{"compound": "B2 AgY", "system": "neutral yttrium vacancy, 32-atom supercell", "method": "DFT (r2SCAN)", "mean outward shift of the defect site's first shell of neighbours [Å]": 0.147, "largest shift of a host atom [Å]": 0.169}
{"compound": "Ti4ZnInN2", "space_group": "P-6m2", "system": "neutral Zn-on-In antisite, 32-atom cell", "method": "DFT (r2SCAN)", "mean outward shift of the defect site's first shell of neighbours [Å]": -0.016, "largest shift of a host atom [Å]": 0.042}